First-principles data

When V2MoB2 [P4/mbm] is calculated with r²SCAN, the vanadium 3d density of states at the Fermi energy per eV per vanadium atom is 0.58, the molybdenum 4d density of states at the Fermi energy per eV per molybdenum atom is 0.41 and the boron 2p density of states at the Fermi energy per eV per boron atom is 0.071.